Hf on Zr's site in amorphous Ru50Zr50, mean over sites by PBEsol on r2SCAN geometries (remark: not checked against measurements; a learned potential made the glass; only 1 site gave a value; sites were chosen for an easy hop of the host's atom) → solute–vacancy binding energy for an adjacent Zr vacancy (positive = attraction) -0.05 eV, vacancy exchange barrier with a neighboring Zr vacancy 0.37 eV